When an As vacancy close to the interface between Al₂O₃ and the As-terminated In₀.₅Ga₀.₅As(001) surface (interface 1, upper (001) surface of In₀.₅Ga₀.₅As, As-terminated, adjoining Al₂O₃: site 6.8 Å within In₀.₅Ga₀.₅As, bonded to 2 Ga + 2 In) is calculated with r2SCAN (remark: one site in one model; one charge is only metastable; the same calculation in HSE06 missed its lab check), the defect transition level (+3/+2) above EV of In₀.₅Ga₀.₅As is -0.22 eV, the defect transition level (+3/+1) above EV of In₀.₅Ga₀.₅As is -0.48 eV, the defect transition level (+2/+1) above EV of In₀.₅Ga₀.₅As is -0.74 eV, the defect transition level (+1/0) above EV of In₀.₅Ga₀.₅As is 0.49 eV, the defect transition level (+1/-1) above EV of In₀.₅Ga₀.₅As is 0.47 eV and the defect transition level (0/-1) above EV of In₀.₅Ga₀.₅As is 0.45 eV.